crystal, case, theory, E_vac − E_F [eV]
PtAs₂, "(001)-oriented film, thickness of about 11 Å, with substitution of the outermost As by Sb", LDA, 4.40